First-principles data

clean Ru(0001), reaction SiH3(NiPr2) → SiH3* + NiPr2* (SiH3(NiPr2) = (diisopropylamino)silane), slab cell with a surface area of 1.01 nm² by rev-vdW-DF2//r2SCAN+rVV10 (remark: not checked against measurements) → ΔE_rxn (separated reactants → adsorbed products) -3.37 eV
InGaZnO4 in a low-density amorphous state at 5.53 g/cm³, O atom (bonded to 2 Ga and 1 Zn; 3.26 Å from the defect) at an O vacancy holding one H (charge +1; as H on metal; the missing O was bonded to 1 In, 1 Ga and 1 Zn; nearest metals Ga at 1.7 Å, Zn at 2.0 Å, In at 2.3 Å, Ga at 2.8 Å and Ga at 3.3 Å) by r²SCAN (remark: not checked against measurements; a learned potential made the glass; includes a lasting rearrangement of the glass; without the cell's charged background, about 0.2 eV higher per unit of positive charge; with the core hole its sign may differ) → initial-state O 1s core-level shift (CLS) from the mean O binding energy in the defect-free film -0.25 eV, initial-state oxygen 1s core-electron binding energy minus that of the same atom without the defect 0.11 eV
YRh2B2C (space group I4/mmm), r2SCAN-relaxed structure by LAK + Boltzmann transport with a constant mean free path (remark: not checked against measurements) → orbital contribution to the transverse MR ratio (3-axis avg., B·λ = 100 T·nm) 1.1 %, orbital contribution to the transverse MR ratio (3-axis avg., B·λ = 1000 T·nm) 24 %, three-axis-averaged longitudinal orbital magnetoresistance at Bλ = 100 T·nm 0.36 %, three-axis-averaged longitudinal orbital magnetoresistance at Bλ = 1000 T·nm 9.0 %
CoSi2 (cobalt silicide) (space group Fm-3m), isolated [110] nanowire with a diameter of 0.46 nm, made, 5 atoms per unit cell, composition Co2Si3 by PBEsol on rescaled r2SCAN geometries (remark: not checked against measurements) → E − E_bulk per atom (0 K, μ of excess atoms set to that of metallic Co) 1.561 eV per atom, excess energy per unit nominal surface area at 0 K with metallic cobalt as the reference for surplus atoms 2.30 J m⁻²
bcc Mo(110) / W-terminated W5Si3-type W5Si3(110) junction, sequence from the lowest layer up, 18:4 near-coincidence of surface cells, strains within 2.3%, 7° rotation between one crystal's close-packed rows and the next's by PBEsol+SOC + Landauer transport (remark: the same calculation in r2SCAN missed its lab check on sharp joins of pure metals; an idealized interface; may not be converged) → AR 2.64 fΩ m², 1 − T̄ for electrons incident from the lower Mo (T̄ = mean transmission probability) 79.3 %, average electron reflection probability on incidence from the upper W5Si3 47.6 %, G/A (Landauer) 0.2399 ×10¹⁵ S/m²
a-InGaZnO (In:Ga:Zn = 2:1:1), H atom (neighbours Zn at 1.61 Å (which has 3 O), In at 2.09 Å (5 O); nearest O at 2.46 and 2.65 Å) at interstitial H (charge -1; as H on metal; nearest metals Zn at 1.6 Å, In at 2.1 Å, Ga at 2.7 Å, Zn at 2.8 Å and In at 3.2 Å) by HSE06 on r2SCAN geometries (remark: such values missed their lab check, which had only other elements; a learned potential made the glass; usually not the lowest form at this charge) → NQCC C_Q for ²H 0.064 MHz, electric-field-gradient (EFG) asymmetry η 0.21
the reaction SiOH* → OH* + Si* on W(110) by rev-vdW-DF2 → dTS(O-Si), breaking bond 2.40 Å, absolute value of the transition-state imaginary frequency, frozen slab 187 cm-1, net adsorbate charge at the transition state from Bader analysis -0.59 e, change in forward activation energy on including zero-point energy -0.02 eV
corundum (Al2O3), defect pair of O-site Cl and an O monovacancy, ground-state configuration in each charge state by DD-r2SCAN (remark: not checked against measurements) → algebraically smallest eigenvalue of Pij, the elastic dipole tensor, in the +1 charge state with EF at the valence-band edge (positive if the crystal expands) 10.0 eV, middle eigenvalue of the elastic dipole tensor, charge state +1, EF at the valence band maximum (positive for lattice expansion) 15.2 eV, maximum principal elastic dipole, charge +1, EF − E_VBM = 0 (positive for expansion) 27.0 eV
4H-SiC(0001), with one H on each top Si atom, butanethiol adsorbed, 0.98 nm² cell, gas at 10 Pa by transition-state theory on rev-vdW-DF2//r2SCAN+rVV10 (remark: not checked against measurements; on the hexagonally stacked one of this polytype's two terraces) → log10 of the equilibrium fractional coverage by the intact molecule at 250 °C, ignoring reactions -9.5
perovskite SrHfO3, (111) film at 0% biaxial strain, space group Pnma, pseudocubic axes a ≤ b ≤ c, single domain at 0 K and fixed strain by r2SCAN+rVV10 with PBEsol's Born charges and ε∞ (remark: not checked against measurements) → relative permittivity normal to the film between −1 and +1 MV/cm 29.1, out-of-plane induced polarization at 1 MV/cm 2.49 μC/cm², out-of-plane energy storage density at 1 MV/cm 1.25 J/cm³
substitutional N at the O site in an amorphous Al2O3 stack between TaN(001) electrodes with 4.8 extra O/nm², 3-fold Al-coordinated site in a-Al2O3, 8.8 Å from the electrode's outermost plane at interface 1, 8.0×10¹³ cm⁻² by HSE06 (remark: one site in one model; a lone defect's would differ; not checked against measurements) → E^f at EF of the metal electrode, vs. N2 and O2 molecules 4.29 eV
gaseous POF3⁺, doublet, cation of: phosphoryl fluoride by ωB97X-D3(BJ) → r(P-O) 1.572 Å, phosphorus–fluorine distance (centre to ligand) 1.491 Å, minimum bond angle θ(F–P–F) 107 degrees, maximum F-P-F angle 110 degrees, smallest ∠(F–P–O) 105 degrees, widest angle at phosphorus between P–F and P–O bonds 112 degrees
quartz (SiO2) (space group P3_221), defect pair of Si-site Mg and O-site N, charge +2, C1 symmetry, atom: the defect's N, with 2 O as neighbours by r²SCAN → largest eigenvalue of the on-site force-constant matrix (all other atoms held fixed) 46.5 eV/Å², on-site force constant along the intermediate principal axis (all other atoms fixed) 11.0 eV/Å², minimum principal value of the onsite force-constant tensor Φii (all other atoms clamped) 3.44 eV/Å²
a-InGaZnO (In:Ga:Zn = 2:3:1), O atom (bonded to 1 In and 2 Ga; 2.67 Å from the defect) at an O vacancy holding one H (charge +1; as H on metal; the missing O was bonded to 1 In and 2 Ga; nearest metals Ga at 1.7 Å, In at 2.0 Å, Ga at 2.8 Å, Ga at 2.9 Å and Ga at 3.3 Å) by r²SCAN (remark: such values missed their lab check; a learned potential made the glass; the sign means little, as η is near 1) → nuclear quadrupole coupling constant C_Q of ¹⁷O 4.44 MHz, electric-field-gradient (EFG) asymmetry η 0.91
the gas-phase dissociative ionization e⁻ + RhMe(CO)3 → Rh(CO)3 + CH3⁺ + 2 e⁻ by CCSD(T)//ωB97X-D3(BJ) (remark: not checked against measurements) → thermochemical reaction threshold ΔE(0 K) 12.29 eV
formation of cyclo[CCHCH(O)CHCH]* and H* from cyclo[CH(O)CHCHCHCH]* on the Ir(211) facet by rev-vdW-DF2 → dTS(C-H), breaking bond 1.59 Å, absolute value of the transition-state imaginary frequency, frozen slab 889 cm-1, net adsorbate charge at the transition state from Bader analysis -0.68 e, change in forward activation energy on including zero-point energy -0.19 eV
H:Si(001)-2×1, reaction GaCH3(g) + H* → GaH(CH3)* (insertion in a surface bond) at a surface Ge atom next to Si, lateral cell size 2.36 nm² by HSE06-D3(BJ)//r2SCAN+rVV10 (remark: not checked against measurements) → activation energy from the adsorbed state 1.02 eV, barrier height measured from the separated reactants 0.21 eV, reverse activation energy 1.67 eV
isolated neutral Na–Zr atom pair, zero of energy at infinitely separated atoms, lowest electronic state obtained by scalar-relativistic LDA (remark: not checked against measurements) → interaction potential at an internuclear distance of 1.1 Å 54.88 eV, interaction potential at an internuclear distance of 1.2 Å 37.51 eV, interaction potential at an internuclear distance of 1.3 Å 25.30 eV, interaction potential at an internuclear distance of 1.4 Å 16.97 eV, interaction potential at an internuclear distance of 1.5 Å 11.22 eV, interaction potential at an internuclear distance of 1.6 Å 7.418 eV
gas-phase dissociation HfCl2(OEt)⁺ → HfCl(OEt)⁺ + Cl by ωB97M-V//ωB97X-D3(BJ) (remark: not checked against measurements) → 0 K dissociation energy 4.88 eV
Cu(111) with Pd in a quarter of its top layer by PBEsol (remark: the added element's arrangement is assumed) → work function Φ 5.0 eV
gas-phase ion-pair formation e⁻ + PMe2Ph → PMePh⁺ + CH3⁻ + e⁻ by B2GP-PLYP-D3(BJ)//ωB97X-D3(BJ) (remark: not checked against measurements) → thermochemical reaction threshold ΔE(0 K) 10.06 eV
La-substituted polar orthorhombic Hf0.5Zr0.5O2 with La on 6.25% of cation sites, having compensating vacancies on 1.56% and uncompensated vacancies on 3.12% of its O sites, σ = 0, single SQS configuration, Hf15Zr15La2O61 by r2SCAN+rVV10 → density ρ 8.096 g/cm3, ω_eff of the polar phonons 302 cm-1
gaseous WHF2⁻, anion of: difluorohydridotungsten by ωB97M-V//ωB97X-D3(BJ) (remark: a ground state's spin is unsure) → spin multiplicity of the ground state 3
loss of H⁺ from [Co(H2PO4)(H2O)5]²⁺ to form [Co(HPO4)(H2O)5]⁺ in aqueous solution, ligand, in any protonation state: phosphate by r2SCAN-D4/SMD//B3LYP-D4 with 12 explicit outer waters (remark: the same calculation in ωB97M-V/SMD missed its lab check; the method's mean absolute error on like measurements is 2.6 log units; a structure keeps a stray imaginary mode) → acid ionization constant (pK_a) at 25 °C -2.3